| Formula | System | Functional | Remark | Result |
|---|---|---|---|---|
| SiF3CH3* → CH3* + SiF3* on W(110) | - | RPBE//rev-vdW-DF2 | not checked against measurements | energy of reaction with all species adsorbed separately -0.60 eV |
| PO* dissociation to O* and P* on the Ru(0001) surface | - | r2SCAN+rVV10//rev-vdW-DF2 | not checked against measurements | energy of reaction with all species adsorbed separately -0.94 eV |
| amorphous SiOCN with 11% H (modelled as Si40O40N18C10H14) | reaction Si-N + HCl → Si-Cl + H-N of one molecule with one Si-N bond, at one 1.72 Å bond picked as typical, with the attacked Si bonded to 2 O and 2 N, and the leaving N to 3 Si at angles of 122° and 127° to the bond | r2SCAN on r2SCAN+rVV10 geometries | the same calculation in r2SCAN+rVV10 missed its lab check on reaction energies; the glass is a bond-switching model; the attacked bond doesn't fully break | energy of the product minus that of the free molecule plus the empty glass 1.54 eV |
| methylated a-SiO2 (SiOCH model) with 2.8 Si-CH3 and 1.4 OH per nm² | reaction [C4H10O3P]* + Ru(PhEt)(Et-chd) → [C4H10O3P]Ru(PhEt)* + Et-chd (Ru(PhEt)(Et-chd) = (1-ethyl-1,4-cyclohexadiene)(ethylbenzene)ruthenium) at a full inhibitor layer of butylphosphonic acid (bound by BuPO3H2 + OH* → PC4H10O3* + H2O; 0.7 per nm²), in-plane cell area 1.45 nm² | optB88-vdW//r2SCAN+rVV10 | not checked against measurements; one patch of a glass that a learned potential made; the slab may have a lower form | reaction energy from the separated reactants to the separated products 2.35 eV |
| dissociation of adsorbed HF into adsorbed F and H on Si-terminated hexagonal MoSi2(10-11) | - | RPBE//rev-vdW-DF2 | not checked against measurements | energy of reaction with all species adsorbed separately -1.22 eV |
| amorphous SiOₓ with x = 1.5 (modelled as Si44O66) | reaction Si-Si + HF → Si-F + H-Si of one molecule with one Si-Si bond, at one 2.34 Å bond picked as typical, with the attacked Si bonded to 2 O and 2 Si, and the leaving Si to 4 Si at angles of 96°, 97° and 104° to the bond | rev-vdW-DF2 on r2SCAN+rVV10 geometries | the same calculation in r2SCAN+rVV10 missed its lab check on reaction energies; the glass is a bond-switching model | energy of the product minus that of the free molecule plus the empty glass -0.60 eV |
| Si(100)-(2×1):Cl with one Cl on each dimer atom | etch step (*Ge)2(*GeCl)SiCl → the surface without it + SiCl2(g) (SiCl2 leaving, with its neighbour's Cl; Ge in place of three of the site's Si neighbours), 1.18 nm² slab cell | HSE06-D3(BJ)//r2SCAN+rVV10 | not checked against measurements; for the first to leave a perfect terrace | reaction energy with the adsorbed products as the final state 3.75 eV |
| reaction Mo(N(CH3)2)2* → Mo(CH3NCH2)(N(CH3)2)* + H* on Mo(111) | - | optB88-vdW//rev-vdW-DF2 | this method puts whole depositions too far uphill | energy of reaction with all species adsorbed separately -0.06 eV |
| reaction dmap* → CH3N(CH3)CHCH(CH3)O* + H* on Si-terminated NiSi2(111) | dmap: 1-dimethylamino-2-propoxide | RPBE//rev-vdW-DF2 | not checked against measurements | energy of reaction with all species adsorbed separately 0.48 eV |
| loss of a C atom from CCHCH2CCCHC* to the Ir(111) surface, leaving CHCCCH2CHC* + C* | - | optB88-vdW//rev-vdW-DF2 | not checked against measurements | energy of reaction with all species adsorbed separately 0.13 eV |
| surface reaction CHCHC* → CHC* + CH* on the Si termination of TiSi(210) indexed with b < c < a | - | RPBE//rev-vdW-DF2 | not checked against measurements | energy of reaction with all species adsorbed separately 0.66 eV |
| *Al(C2H5)2 → *Al(C2H5) + *C2H5 on the Al-terminated (110) facet of Al3Ta | - | r2SCAN+rVV10//rev-vdW-DF2 | this method puts whole depositions too far uphill | energy of reaction with all species adsorbed separately 0.29 eV |
| a-Si2N2O surface with 1.7 NH2 nm⁻², 3.4 OH nm⁻² and 3.4 NH nm⁻² | reaction N-H* + MoCl5 → N-MoCl4* + HCl, in-plane cell area 1.18 nm² | rev-vdW-DF2//r2SCAN+rVV10 | not checked against measurements; its edge-sharing tetrahedra may be unusually reactive; one patch of a glass that a learned potential made; the slab has a lower form | reaction energy from the separated reactants to the separated products -0.28 eV |
| otherwise Cl-covered Si(001)-2×1 | reaction H* + H* → H2(g) (recombinative desorption) at the two atoms of one dimer (Si-H and Ge-H), 2.36 nm² cell | ωB97M-V//r2SCAN+rVV10 | not checked against measurements; other bonds change too; the surface rearranged as it relaxed | reaction energy with products at infinite separation 2.02 eV; ΔE(ads. products), pre-desorption reaction energy 1.86 eV; desorption energy of the gaseous product 0.16 eV |
| reaction PH* → H* + P* on Ni/Si-terminated NiSi(010) (axes b < a < c) | - | r2SCAN+rVV10//rev-vdW-DF2 | not checked against measurements | energy of reaction with all species adsorbed separately -0.54 eV |
| non-crystalline Al2O3 with 7.2 surface OH groups per square nanometer | reaction pyrrole → NC4H4* + H* (by N-H scission), in-plane cell area 1.11 nm² | r2SCAN+rVV10 | not checked against measurements; one patch of a glass that a learned potential made; the slab has a lower form | reaction energy with the products still adsorbed, referenced to the separated reactants 0.24 eV |